Simulation summary

crystal	space group	system	theory	remark	result
SrSc2Se4O12	P-1	Sm incorporated on the Sr sublattice	r2SCAN with HSE06 band edges	4f levels left out	charge-state transition level (-/+) referenced to the VBM 3.28 eV; charge-state transition level (-/+) under the CBM 2.35 eV; charge-state transition level (3-/-) referenced to the VBM 3.90 eV; charge-state transition level (3-/-) under the CBM 1.73 eV
witherite (barium carbonate)	Pnma	Na incorporated on the Ba sublattice	r2SCAN with HSE06 band edges	further charges may be stable	charge-state transition level (-/0) referenced to the VBM 1.77 eV; charge-state transition level (-/0) under the CBM 4.50 eV
BaNb2O6	Pbam	Ba vacancy	r2SCAN with HSE06 band edges	-	charge-state transition level (+/2+) referenced to the VBM 0.62 eV; charge-state transition level (+/2+) under the CBM 3.46 eV
InAsSe3	Cmc21	F incorporated on the Se sublattice, site at 0 0.42 0.32, multiplicity 4, Wyckoff letter a	r2SCAN+rVV10 with HSE06 band edges	further charges may be stable	charge-state transition level (0/+) referenced to the VBM 1.22 eV; charge-state transition level (0/+) under the CBM 0.00 eV
CaMg(AsO4)F	C2/c	As vacancy	r2SCAN with HSE06 band edges	-	charge-state transition level (4-/3-) referenced to the VBM 5.19 eV; charge-state transition level (4-/3-) under the CBM 1.12 eV; charge-state transition level (5-/4-) referenced to the VBM 5.64 eV; charge-state transition level (5-/4-) under the CBM 0.68 eV
Be2SnSiAs4	I-4	C on As's site	DD-RSH-CAM	-	charge-state transition level (-/0) referenced to the VBM 0.03 eV; charge-state transition level (-/0) under the CBM 1.31 eV
ferroelectric orthorhombic hafnium oxide	-	In incorporated on the Hf sublattice	PBE0	some electrons of In_Hf(-3) may be the host's own; the host may rearrange around In_Hf(-3)	charge-state transition level (3-/-) referenced to the VBM 6.04 eV
half-Heusler AlLiGe	-	Al vacancy defect	r2SCAN with HSE06 band edges	further charges may be stable	charge-state transition level (2-/-) referenced to the VBM 0.21 eV; charge-state transition level (2-/-) under the CBM 0.21 eV
germanium	-	defect pair of a substitutional C dopant and a H interstitial defect	hybrid DFT (HSE06)	-	charge-state transition level (-/0) referenced to the VBM 0.47 eV; charge-state transition level (-/0) under the CBM 0.28 eV
Cu2O	Pn-3m	Mg on Cu's site next to interstitial H	DFT (r2SCAN)	the host may rearrange around Mg_Cu–H_i(+1); the host may rearrange around Mg_Cu–H_i(0)	charge-state transition level (0/+) referenced to the VBM -0.26 eV
AgBSe2	I-42d	Be incorporated on the B sublattice	hybrid DFT (HSE06)	-	charge-state transition level (-/0) referenced to the VBM 0.06 eV; charge-state transition level (-/0) under the CBM 2.56 eV
Zn7CdSe8	F-43m	H interstitial defect	r2SCAN with HSE06 band edges	-	charge-state transition level (-/+) referenced to the VBM 1.54 eV; charge-state transition level (-/+) under the CBM 0.67 eV